beta-Si3N4 (P63/m), Se on N's site, 2c (on the threefold axis) N site, charge +1 | PBEsol (partly with r2SCAN force constants) + T-matrix (remark: not checked against measurements; the defect's scattering is probably a little low; a weak resonance can come from the cell's size; this method makes the pure crystal's conductivity far too high) | phonon-scattering resonance frequency f_res 3.3 THz
Al-Ta co-doped m-Hf0.5Zr0.5O2 (P21/c), 6.25 cat% Al and 6.25 cat% Ta, epitaxially strained to the (001) plane of the polar phase at -2% biaxial strain, in its own lowest-energy orientation, single Hf14Zr14Al2Ta2O64 SQS | GGA-PBEsol (remark: not checked against measurements) | pseudocubic lattice parameter, shortest axis 4.896 Å | intermediate pseudo-cubic cell parameter 5.138 Å | largest of the three pseudocubic cell lengths 5.333 Å
low-density a-InGaZnO4 (ρ = 5.24 g/cm³), O atom (bonded to 1 In and 2 Ga; 2.54 Å from the defect) at an O vacancy (charge +2; the missing O was bonded to 2 Ga and 1 Zn; nearest metals Zn at 2.8 Å, Ga at 3.0 Å, Ga at 3.1 Å, Ga at 3.1 Å and Zn at 3.1 Å) | LAK on r2SCAN geometries (remark: such values missed their lab check; a learned potential made the glass; includes a lasting rearrangement of the glass) | nuclear quadrupole coupling constant C_Q of ¹⁷O 3.87 MHz
Pt2Si (I4/mmm), (213) surface, outer planes as cut: Si/Pt/Pt/Si at depths of 0.0/0.3/1.0/1.3 Å, axes: 4.0 × 4.0 × 6.0 Å | optB88-vdW//rev-vdW-DF2 (remark: not checked against measurements) | γ_surf (at mid-range chemical potentials) 1.63 J/m²
Si-O cleavage by aqueous acetic acid in a Si(OSiH3)(OH)2-OSiH3 cluster representing SiO2, 3 extra explicit H2O, [etchant] = 1 M, associative pathway | PBE0-D3(BJ)/SMD//B3LYP-D4 (remark: this method missed its lab check) | largest free energy barrier at 25 °C measured from the reactants or any preceding minimum 81.5 kJ mol⁻¹ | common logarithm of the transition-state theory (TST) rate per bond per second in 1 molar etchant at 25 °C -1.5
reaction Ru(acac)2(CO)2(g) + 2 CH3CH2OH(g) → Ru(s) + 2 CH3CHO(g) + 9/2 C2H4(g) + 3 CO2(g), acac: acetylacetonate | ωB97M(2) with measured sublimation enthalpies (remark: the same calculation in ωB97M-V missed its lab check) | ΔH_r at 298 K 3.47 eV
GaEt3 adsorbed on Si(100)-(2×1), with one NH2 and one H on each dimer, and every NH2 on the same side of the row, molecularly adsorbed at 0.85 per nm² | ωB97M-V//r2SCAN+rVV10 (remark: not checked against measurements) | adsorption energy E_ads (negative = exothermic) -1.16 eV
elementary step *HI → *H + *I on the Si-terminated (111) surface of NiSi2 | rev-vdW-DF2 (remark: not checked against measurements) | ΔE_rxn (species adsorbed separately) -1.39 eV
amorphous indium gallium zinc oxide with an atomic ratio of In:Ga:Zn = 1:3:6, O vacancy (charge +1; the missing O was bonded to 1 Ga and 2 Zn; nearest metals Zn at 1.7 Å, Ga at 1.7 Å, Zn at 2.3 Å, Zn at 2.6 Å and Ga at 3.3 Å) | LAK on r2SCAN geometries (remark: not checked against measurements; a learned potential made the glass; this form is never the stable one in HSE06) | standard deviation σ of the entire In, Ga and H hyperfine pattern in ESR 61.3 mT | square root of the second central moment of the full EPR spectrum due to In, Ga and H hyperfine interactions without the nucleus contributing most 3.4 mT | participation ratio P of the spin distribution (~150-atom cell, whole cell = 1) 0.051
gaseous InF2(OH)⁺, doublet, cation of: difluoro(hydroxo)indium | ωB97X-D3(BJ) | Hirshfeld charge of the indium atom 1.18 e | Hirshfeld partial charge on each fluorine atom -0.24 e | Hirshfeld charge of the hydroxo ligand 0.29 e | Hirshfeld atomic spin population of indium 0.02 | Hirshfeld spin population on each F atom 0.00 | Hirshfeld spin density on the hydroxide ligand 0.98
polar orthorhombic (Pca21) ZrO2 with Ge on 9.38% of the cation sites, stress-free, one quasi-random Zr29Ge3O64 cell, single domain, axis 1 the long one and 3 along the polarization as counted from fluorite | r²SCAN (remark: not checked against measurements; the polar phase is strongly distorted) | piezoelectric strain coefficient d33,f of a laterally clamped film, along c -7.66 pm/V
gaseous HO2, name: hydroperoxyl radical | binary-encounter-Bethe (BEB) theory on Hartree-Fock orbitals with an ωB97M-V threshold | maximum total electron ionization cross section σ_max 3.14 Å²
initially bare RuAl(110), after adsorbing 16.0 O per nm², 1.00 nm² cell | RPBE//r2SCAN+rVV10 (remark: a rebuilt layer, which a real surface needn't reach; r2SCAN+rVV10 missed its lab check on level shifts; r2SCAN+rVV10's magnetism here may be an artefact) | electronic work function 4.72 eV | change in work function from the unmodified surface 0.14 eV
BiLa2O2 (I4/mmm), crystal structure from r2SCAN | HSE06 + Boltzmann transport with a constant relaxation time (remark: the same calculation in r2SCAN missed its lab check on Hall coefficients for a constant mean free path; so anisotropic that a polycrystal's value can lie far from the mean; numerically unsure, as it hardly conducts in one direction) | ordinary Hall effect (OHE) coefficient in a weak a-axis magnetic field at 295 K (negative for electrons) 11.0 ×10⁻¹⁰ m³/C | weak-field ordinary Hall constant at 295 K for a c-axis field (positive if hole-like) 0.395 ×10⁻¹⁰ m³/C | 295 K ordinary Hall coeff. (low field, avg. over directions, − for electrons, + for holes) 7.46 ×10⁻¹⁰ m³/C
NH2* on Si-terminated PtSi(011) (axis setting b < a < c), in-plane cell area 1.58 nm² | r2SCAN+rVV10//rev-vdW-DF2 (remark: not checked against measurements; the surface itself rearranges; lies above a mixture of thinner and denser layers in rev-vdW-DF2) | average formation energy per adsorbate at a coverage of 7.0 nm⁻², relative to gas-phase NH3 and H2 -0.96 eV | average formation energy per adsorbate at a coverage of 7.6 nm⁻², relative to gas-phase NH3 and H2 -0.92 eV
cubic perovskite NbSrO3 (Pm-3m), crystal structure from r2SCAN | HSE06 | ⟨v_F⟩ 8.11 ×10⁵ m/s
zinc-blende AlAs (F-43m), C incorporated on the Al sublattice, charge state q = 0, spin S = 1/2, defect density 1×10²⁰ cm⁻³ | HSE06 (partly with r2SCAN force constants) + T-matrix and Boltzmann transport (remark: the same calculation in r2SCAN missed its lab check; leaves out scattering by the defect's spin or reorientation; the change in the bonds probably reaches beyond the atoms calculated; from a small supercell, whose images affect the defect strongly) | phonon heat conductivity at a temperature of 200 K 76.6 W m⁻¹ K⁻¹ | phonon heat conductivity at a temperature of 400 K 42.7 W m⁻¹ K⁻¹ | phonon heat conductivity at a temperature of 600 K 29.5 W m⁻¹ K⁻¹
a stack of amorphous HfO2 on monolayer WS2, interface 1 | TASK (remark: one small model of the interface; the same calculation in HSE06 missed its lab check) | valence band offset (VBM of monolayer WS2 less that of amorphous HfO2) 0.72 eV | conduction band offset (CBM of amorphous HfO2 less that of monolayer WS2) 2.82 eV
HN(CH3)2 adsorbed on Si-terminated NbSi2(10-12) | detailed balance with unit sticking on RPBE//rev-vdW-DF2 (remark: the same calculation in rev-vdW-DF2 missed its lab check on binding energies) | log10 of the desorption rate constant in s⁻¹ at 200 °C 12.8 | log10 of the desorption rate constant in s⁻¹ at 300 °C 13.4 | log10 of the desorption rate constant in s⁻¹ at 400 °C 13.8
a-InGaO (In:Ga = 1:2), O atom (bonded to 2 In and 2 Ga; 3.66 Å from the defect) at an O vacancy (charge +2; the missing O was bonded to 1 In and 2 Ga; nearest metals Ga at 2.1 Å, In at 2.1 Å, Ga at 2.2 Å, Ga at 2.6 Å and Ga at 3.4 Å) | HSE06 on r2SCAN geometries (remark: such values missed their lab check; a learned potential made the glass; includes a lasting rearrangement of the glass) | nuclear quadrupole coupling constant C_Q of ¹⁷O -1.44 MHz
intermediate in the aqueous cleavage of the Si-C bond of SiF3-CH3 (a cluster model of a low-k organosilicate) by HF, 4 further explicit waters, etchant at 1 mol/L, associative path; at this point: adduct | B3LYP-D4/C-PCM | internuclear distance of the scissile Si–C bond to the leaving group 1.857 Å
uncharged 180° domain wall in an NbOI2-type monolayer of NbOCl2, started between two pairs of chains, two walls per 2 cells | LDA (remark: not checked against measurements; the wall may be at a saddle, and functionals differ widely) | domain wall energy (negative if stripe domains are favored) 0.10 meV/Å | maximum polar displacement between domain walls normalized to the single-domain value 0.92
Mo atom occupying an W site in amorphous W64B20N16, arithmetic mean over sites | r²SCAN (remark: a learned potential made the glass) | Mo Bader charge 0.63 e | Bader atomic volume of Mo 13.5 Å^3 | local magnetic moment of Mo 0.0 μ_B | d_NN of Mo 2.11 Å
electron-impact fragmentation of GaFI gas into the cation GaF⁺ and the atomic anion I⁻ | B2GP-PLYP-D3(BJ)//ωB97X-D3(BJ) (remark: not checked against measurements) | thermodynamic threshold (T = 0 K) 8.40 eV